{"formula": "O3Rb2V", "sg": "Cmcm", "xc": "r2SCAN+rVV10", "remark": "the magnetic order is undecided", "magnetic moment [μB/atom]": 0.17}
{"formula": "AsCuGeTe", "sg": "I212121", "xc": "HSE", "magnetic moment [μB/atom]": 0.00}
{"formula": "K2S3Sn2", "sg": "I213", "xc": "r2SCAN+rVV10", "magnetic moment [μB/atom]": 0.00}
{"formula": "ZnAl2GeN4", "sg": "Pmn21", "xc": "r²SCAN", "magnetic moment [μB/atom]": 0.00}
{"formula": "CaMg2Ni9", "sg": "R-3m", "xc": "r²SCAN", "magnetic moment [μB/atom]": 0.32}
{"formula": "dolomite-type C2MgO6Sr", "xc": "r2SCAN+rVV10", "magnetic moment [μB/atom]": 0.00}
{"formula": "ZrRuP", "sg": "Pnma", "xc": "r²SCAN", "magnetic moment [μB/atom]": 0.00}
{"formula": "GaGe2La2", "sg": "C2/m", "xc": "r2SCAN+rVV10", "magnetic moment [μB/atom]": 0.00}
{"formula": "PbZn15O16", "sg": "Cm", "xc": "B3LYP", "magnetic moment [μB/atom]": 0.00}
{"formula": "KO8ScSi2Sr2", "sg": "P-3m1", "xc": "r²SCAN", "magnetic moment [μB/atom]": 0.00}
{"formula": "1T-HfSe2", "sg": "P-3m1", "xc": "vdW-DF-cx", "magnetic moment [μB/atom]": 0.00}
{"formula": "In31RuSe32Te16", "sg": "Cm", "xc": "r2SCAN+rVV10", "remark": "the magnetic order is undecided", "magnetic moment [μB/atom]": 0.01}
{"formula": "MgPdZn", "sg": "Cmcm", "xc": "r²SCAN", "magnetic moment [μB/atom]": 0.00}
{"formula": "Ni13Al4Sb2Si2O28", "sg": "C2/m", "xc": "r2SCAN+U", "remark": "the magnetic order is undecided", "magnetic moment [μB/atom]": 0.29}
{"formula": "Ga2N4Sr3", "sg": "C2/c", "xc": "HSE", "magnetic moment [μB/atom]": 0.00}
{"formula": "Ca8O48Te8Ti7Zr", "sg": "P312", "xc": "r2SCANh", "magnetic moment [μB/atom]": 0.00}